First-principles data

Crystal	Symmetry	Case	Theory	Remark	Result
Ag$_{3}$SbTe$_{4}$	C2/m, no. 12	(111) face	r2SCAN+rVV10	-	E$_{vac}$ − E$_{F}$ 4.72 eV
Hf3ZrO8	I-42m	-	DFT-r2SCAN	-	mean atomic volume 11.2 Å³ per atom
TiIn$_{2}$HgS$_{6}$	I4$_{1}$/amd, no. 141	interstitial Ag (Ag$_\text{i}$)	r2SCAN+rVV10	may include the filling of a band	Ag binding energy (one added atom) 0.96 eV
Sr$_{2}$As$_{7}$I	P2$_{1}$/m, no. 11	-	DFT-r2SCAN	-	formation energy from the elements -0.71 eV/atom
FeGa7N8	P3m1	-	DFT-r2SCAN	-	mean atomic volume 11.5 Å³ per atom
carbonyl sulfide (COS)	R3m, no. 160	-	r2SCAN+rVV10	-	theoretical energy band gap 5.03 eV
Co$_{5}$Mn$_{2}$Si$_{12}$	I4/mmm, no. 139	-	DFT-r2SCAN	-	mean atomic volume 12.3 Å³ per atom
TaHf$_{3}$N$_{2}$	Cmcm, no. 63	-	DFT-r2SCAN	-	magnetic moment 0.00 μ_B/atom
La3SnN	R-3m	-	DFT-PBEsol	-	surface energy weighted by Wulff facet area fractions 0.92 J m-2; fraction of the Wulff shape covered by the predominant {hkl} family 32 %; equilibrium crystal shape (ECS) flatness 1; crystal elongation from the Wulff construction 1.21; Wulff crystal sphericity 0.95; energy of formation for a particle 5 nanometres in size -0.843 eV/atom
BaMgSi	P4/nmm	-	DFT-r2SCAN	-	average energy of a set of vacancies 1.74 eV
Al$_{3}$Ga$_{5}$F$_{22}$	P1, no. 1	(001) face	r2SCAN+rVV10	-	ionization potential (semilocal DFT) 9.45 eV; E$_{vac}$ − E$_{CBM}$ (semilocal DFT) 4.46 eV
Ga$_{15}$In$_{16}$Si$_{2}$P$_{31}$	P1, no. 1	-	r2SCANh	-	mean atomic volume 22.8 Å³ per atom